TaSi2 in P3212, Lu substituting for Ta, 1 in 9 / r2SCAN / substitution energy: 0.7 eV
Ca3PtZn8 in R-3m, Cu_Zn center (6-fold site), 1 out of 32 / PBEsol / substitution energy: 0.1 eV
MgHfCu4 in F-43m, Pt substituting for Cu, 1 in 16 / PBEsol / substitution energy: -1.3 eV
ZrSn3SSe7 in P1, Te_Se center (site 1 of 7), 1 out of 14 / LDA (remark: doubtful: it includes the strain energy of another functional's geometry) / substitution energy: 0.5 eV